Computed values

compound, symmetry, case, theory, remark, IP [eV], experimental value
C8H16FeN4Na2O4S2, No. 14, "(100) surface, terminated by H0.5O0.5 (out of HON) over 0.5 H (out of 2 H), a half layer of Na, 1.5 H (out of 2 H), H0.5O0.5N (out of HON) and H, from the bulk band edges", r2SCAN+rVV10, -, 5.21, -
double perovskite Ca2CoO6Te, -, "(11-2) surface, terminated by 0.5 O (out of 2 O) over a half layer of CoTe, 1.5 O (out of 2 O) and O, from the bulk band edges", r2SCAN+U, -, 5.67, -
Bi2CaSr2, No. 164, "(10-10) surface, terminated by a half layer of Ca over SrBi, from the bulk band edges", r2SCAN+rVV10, -, 2.74, -
LaS6Y3, No. 11, "(001) surface, terminated by S over YS, from the bulk band edges", r²SCAN, -, 5.20, -
AgSe2Y, No. 19, "(001) surface, terminated by Se over YAg, Se and Se, from the bulk band edges", r²SCAN, -, 5.93, -
As3SbTe6, No. 11, "(10-3) surface, terminated by Te over AsTe, Sb, a half layer of Te and 2 Te, from the bulk band edges", r2SCAN+rVV10, -, 4.78, -
hafnium zirconate (HfZrO4), No. 115, "(001) surface, terminated by O over Zr, from the bulk band edges", r²SCAN, -, 8.18, -
stannic sulfide (SnS2), No. 227, "(100) surface, terminated by SnS2 over SnS2, from the bulk band edges", r²SCAN, -, 6.77, "SnS2 (P-3m1): ionisation energy 6.44 eV (single crystal, 300 K, slight surface contamination, possible band bending, XPS)"
Tm2(C2O4)3·6H2O, No. 2, "(1-10) surface, terminated by 3 H over OH2 (out of O3H2), H, 2 O, 2 O (out of O3H2) and C, from the bulk band edges", r2SCAN+rVV10, 4f levels left out, 6.25, -
ferric antimonate (FeSbO4), No. 65, "(010) surface, terminated by O over FeSbO2, from the bulk band edges", HSE, -, 8.81, -
petedunnite (CaO6Si2Zn), -, "(11-1) surface, terminated by CaO over SiO, from the bulk band edges", HSE, -, 7.13, -
La2MgO4, No. 64, "(111) surface, terminated by O over La, La, O and O, from the bulk band edges", r²SCAN, -, 4.32, -
Ba2N3Nb, No. 15, "(001) surface, terminated by N over Ba, from the bulk band edges", HSE, -, 4.39, -
α-Mg3Bi2, P-3m1, "(10-11) surface, ending in Mg over Bi, from the bulk band edges", r2SCAN+rVV10, -, 3.62, -
Ba3Se8V2, No. 166, "(0001) surface, terminated by Ba over 3 Se, from the bulk band edges", r2SCAN+rVV10, -, 4.02, -
TaRuSb, F-43m, "(111) surface, ending in Ta over Ru, from the bulk band edges", r²SCAN, -, 4.14, -